the reaction CH3CH2CH3* → CH3CH2CH2* + H* on Al/Sc-terminated Al3Sc(111) was studied in r2SCAN+rVV10//rev-vdW-DF2 (remark: the same calculation in rev-vdW-DF2 missed its lab check), where its activation energy from the adsorbed reactant equals 1.40 eV and its transition-state energy relative to the gas-phase reactant equals 1.00 eV. Within RPBE//rev-vdW-DF2, the reaction Ta((CH3)3CNH)(NH3)* → Ta((CH3)3CNH)(NH2)* + H* on N-terminated ε-TaN(10-11) (remark: the barrier may be too low, as DFT didn't follow the whole path) is found to have an activation energy from the adsorbed reactant of 0.59 eV. Within r2SCAN+rVV10//rev-vdW-DF2, the reaction TiCp(NH)Cl* → TiCpCl* + NH* on N/Ti-terminated TiN(100) (remark: the same calculation in rev-vdW-DF2 missed its lab check) is found to have an activation energy from the adsorbed reactant of 2.38 eV. Within RPBE//rev-vdW-DF2, the ring-opening step cyclo[C(CC)CHCHCHCH]* -> CHCHCHCHCCC* on the Mo(110) surface is found to have an activation energy from the adsorbed reactant of 0.97 eV. the reaction WHCp2* → WH(Cp)* + (Cp)* on W(110) was studied in rev-vdW-DF2 (remark: this method missed its lab check), where its activation energy from the adsorbed reactant equals 0.19 eV. dissociation of adsorbed SiHI into SiI* and H* on Si-terminated TaSi₂(101̄2) was studied in optB88-vdW//rev-vdW-DF2 (remark: the same calculation in rev-vdW-DF2 missed its lab check), where its activation energy from the adsorbed reactant equals 0.03 eV. Within rev-vdW-DF2, SiH₃N(C(CH₃)(NCH(CH₃)₂))(CH(CH₃)₂)* dissociation to SiH₃* + iPr-MeAMD* over the nickel-terminated (100) facet of δ-Ni₂Si (lattice constants b < a < c) (iPr-amd: N,N'-diisopropylacetamidinate) (remark: this method missed its lab check; it probably has a faster way to split) is found to have an activation energy from the adsorbed reactant of 1.00 eV and a transition-state energy relative to the gas-phase reactant of -1.77 eV. Within r2SCAN+rVV10//rev-vdW-DF2, the reaction Ti(CH3)Cp2* → TiCp2* + CH3* on Al-terminated Al3Ti(110) (remark: the same calculation in rev-vdW-DF2 missed its lab check; only an estimate, as no saddle converged; the top lies below the separated reactants or products) is found to have an activation energy from the adsorbed reactant of 0.12 eV. Within optB88-vdW//rev-vdW-DF2, the reaction CpH* → (Cp)* + H* on Si-terminated NiSi2(111) (remark: the same calculation in rev-vdW-DF2 missed its lab check) is found to have an activation energy from the adsorbed reactant of 1.27 eV and a transition-state energy relative to the gas-phase reactant of -0.22 eV. Within optB88-vdW//rev-vdW-DF2, cyclo[CH(O)CHCH₂CH₂CHCH]* → cyclo[CH(O)CHCH₂CHCHCH]* + H* on Rh(211) (remark: the same calculation in rev-vdW-DF2 missed its lab check) is found to have an activation energy from the adsorbed reactant of 0.37 eV. the reaction MoO(NH2)* → Mo(NH)(OH)* on Mo/N-terminated β-Mo2N(001) was studied in r2SCAN+rVV10//rev-vdW-DF2 (remark: the same calculation in rev-vdW-DF2 missed its lab check; a much lower path may exist), where its activation energy from the adsorbed reactant equals 2.57 eV. Al(C₂H₅)₃* → Al(C₂H₅)₂* + C₂H₅* on Al-terminated θ-CuAl₂(001) was studied in rev-vdW-DF2 (remark: this method missed its lab check; the saddle has no imaginary mode on a rigid slab), where its activation energy from the adsorbed reactant equals 0.15 eV and its transition-state energy relative to the gas-phase reactant equals -1.08 eV. Within r2SCAN+rVV10//rev-vdW-DF2, the bond scission of adsorbed CH₃NH that gives CH₃N* and H* on ruthenium (101̄1) (remark: the same calculation in rev-vdW-DF2 missed its lab check) is found to have an activation energy from the adsorbed reactant of 0.74 eV. SiIOC(CH₃)(CHC(CH₃)(O))* → acac* + SiI* on Ni/Si-terminated NiSi(111) (acac: acetylacetonate) was studied in r2SCAN+rVV10//rev-vdW-DF2 (remark: the same calculation in rev-vdW-DF2 missed its lab check; the barrier may be too low, as DFT didn't follow the whole path), where its activation energy from the adsorbed reactant equals 0.62 eV. Within r2SCAN+rVV10//rev-vdW-DF2, the dissociation step *CH₂C(O)CHNC → *CH₂C(CH)O + *CN on the (111) facet of Cu (remark: the same calculation in rev-vdW-DF2 missed its lab check) is found to have an activation energy from the adsorbed reactant of 1.31 eV. the reaction Ni(EtCp)* → Ni(cyclo[C(CHCH3)CHCHCHCH])* + H* on Al/Ni-terminated NiAl(110) was studied in RPBE//rev-vdW-DF2, where its activation energy from the adsorbed reactant equals 1.18 eV. the surface reaction MoF₄_ads → MoF₃_ads + F_ads on tetragonal MoSi₂(110) terminated by both Mo and Si atoms was studied in r2SCAN+rVV10//rev-vdW-DF2 (remark: the same calculation in rev-vdW-DF2 missed its lab check), where its activation energy from the adsorbed reactant equals 0.72 eV. Within rev-vdW-DF2, the reaction TiI4* → TiI3* + I* on Al-terminated γ-TiAl(110) (remark: this method missed its lab check; an adsorbed state has a lower form, perhaps behind a barrier; DFT didn't follow the whole path) is found to have an activation energy from the adsorbed reactant of 0.13 eV. Within r2SCAN+rVV10//rev-vdW-DF2, the reaction CoH* → Co* + H* on Co/Si-terminated CoSi(100) (remark: the same calculation in rev-vdW-DF2 missed its lab check; the energy of spin polarization is rev-vdW-DF2's; the slab's lower magnetic state isn't used; the top lies below the separated reactants or products) is found to have an activation energy from the adsorbed reactant of 0.42 eV. Within rev-vdW-DF2, the reaction Ir(cyclo[CCH2CH2CHCHCH2CH2CH])(EtCp)* → Ir(EtCp)* + cyclo[CCH2CH2CHCHCH2CH2CH]* on Ir(211) (remark: this method missed its lab check; the barrier may be far too high, as the path may not begin at the reactant's lowest pose; only an estimate, as no saddle converged) is found to have an activation energy from the adsorbed reactant of 2.16 eV. CH₃CH(CH₂)CH₃ ligand loss, Al(CH₃CH(CH₂)CH₃)(CH₂CHCH₂)* → Al(CH₂CHCH₂)* + CH₃CH(CH₂)CH₃*, on the Al/Co-terminated (110) face of CoAl was studied in r2SCAN+rVV10//rev-vdW-DF2 (remark: the same calculation in rev-vdW-DF2 missed its lab check; the slab's lower magnetic state isn't used), where its activation energy from the adsorbed reactant equals 1.00 eV. Within r2SCAN+rVV10//rev-vdW-DF2, the reaction Al(dmap)(CH3)* → Al(dmap)* + CH3* on Ni(111) (dmap: 1-dimethylamino-2-propoxide) (remark: the same calculation in rev-vdW-DF2 missed its lab check) is found to have an activation energy from the adsorbed reactant of 0.45 eV. the decomposition of adsorbed AlH(N(CH₃)₂) to adsorbed Al(N(CH₃)₂) and an adsorbed hydrogen atom on the Al/Rh-terminated (110) surface of RhAl was studied in rev-vdW-DF2 (remark: this method missed its lab check), where its activation energy from the adsorbed reactant equals 0.03 eV. Within optB88-vdW//rev-vdW-DF2, CH₂* → CH* + H* on Hf/N-terminated HfN(100) (remark: the same calculation in rev-vdW-DF2 missed its lab check; the program warned about an electronic state) is found to have an activation energy from the adsorbed reactant of 1.73 eV. Within r2SCAN+rVV10//rev-vdW-DF2, AlH(acac)* decomposition to AlH* and acac* over Al/Ir-terminated IrAl(110) (acac: acetylacetonate) (remark: the same calculation in rev-vdW-DF2 missed its lab check; a bond is so stretched that an adsorbate may be little more than its pieces; the saddle has no imaginary mode on a rigid slab; the surface itself rearranges; the barrier may be far too high, as the path may not begin at the reactant's lowest pose) is found to have an activation energy from the adsorbed reactant of 2.28 eV. Within RPBE//rev-vdW-DF2, the reaction Si2H6* → SiH3SiH2* + H* on Si-terminated CoSi2(111) precovered with 5.4 SiCl per nm² (simulation cell of 1.12 nm² in the surface plane) (remark: the reactant is unbound in this method, so this means little) is found to have an activation energy from the adsorbed reactant of 0.96 eV. the reaction Ru(chd)* → Ru(cyclo[CH2CHCHCHCHCH])* + H* on Ru/Si-terminated CsCl-type RuSi(110) (chd: 1,3-cyclohexadiene) was studied in RPBE//rev-vdW-DF2 (remark: the barrier may be too low, as DFT didn't follow the whole path), where its activation energy from the adsorbed reactant equals 0.48 eV. Within optB88-vdW//rev-vdW-DF2, the reaction tmeda* → CH3N(CH3)CH2CHN(CH3)CH3* + H* on Co(0001) (tmeda: tetramethylethylenediamine) (remark: the same calculation in rev-vdW-DF2 missed its lab check) is found to have an activation energy from the adsorbed reactant of 0.72 eV and a transition-state energy relative to the gas-phase reactant of -0.86 eV. the decomposition of CH₃CCHC(CH₂)O* to CH₃CCHCCH₂* and O* on the Sc/Si-terminated (010) surface of ScSi indexed with c < a < b was studied in r2SCAN+rVV10//rev-vdW-DF2 (remark: the same calculation in rev-vdW-DF2 missed its lab check), where its activation energy from the adsorbed reactant equals 0.93 eV. the elementary step CNH* → NH* + C* on RuAl(100) with Al termination was studied in rev-vdW-DF2 (remark: this method missed its lab check), where its activation energy from the adsorbed reactant equals 1.20 eV. Within rev-vdW-DF2, dissociation of adsorbed CH₂NH₂ into CH₂NH* and H* on Si-terminated Mo₃Si(110) (remark: this method missed its lab check) is found to have an activation energy from the adsorbed reactant of 1.27 eV. dissociation of adsorbed SiCl₃CH₃ into SiCl₂CH₃* and Cl* on Si-terminated NbSi₂(101̄2) was studied in rev-vdW-DF2 (remark: this method missed its lab check), where its activation energy from the adsorbed reactant equals 0.53 eV and its transition-state energy relative to the gas-phase reactant equals 0.10 eV.